* trirutile ZnTa₂O₆, Hf-on-Ta substitution (HfTa), 1 of 8 replaced: PBEsol substitutional energy 0.81 eV
* Cd2ZnSSe2 (space group Pm), Br substituting for Se (site 3 of 4), 1 in 8: HSE06 substitutional energy 1.18 eV